Calculated properties

With HSE, we obtain for NpNbO4 (space group C2/c) a calculated band gap of 1.7 eV.
With r2SCAN+rVV10, we obtain for Au2Sn2Sb (space group Cc) a calculated band gap of 0.0 eV.
With r2SCAN+rVV10, we obtain for K2Sr2USe6 (space group C2/m) a calculated band gap of 0.9 eV.
With HSE, we obtain for CaPa2F11 (space group Ibam) a calculated band gap of 0.1 eV.
With r²SCAN, we obtain for La6In5Ga (space group Cmmm) a calculated band gap of 0.0 eV.
Calculations on Mg6Cu7 (space group R-3m) with r²SCAN yield a calculated band gap of 0.0 eV.
With r²SCAN, we obtain for LaCrO4F (space group C2/m) a calculated band gap of 2.8 eV.
With HSE, we obtain for C14H15AlBCl4NO2 (space group P-1) a calculated band gap of 4.0 eV.
Calculations on Mn2NiPd5 (space group I4/mmm) with r²SCAN yield a calculated band gap of 0.0 eV.
With HSE, we obtain for Ca5UN4 (space group C2/m) a calculated band gap of 0.7 eV.
Calculations on VRu2Ir (space group Amm2) with HSE yield a calculated band gap of 0.0 eV.
With r²SCAN, we obtain for Lu2Zn17 (space group R-3m) a calculated band gap of 0.0 eV.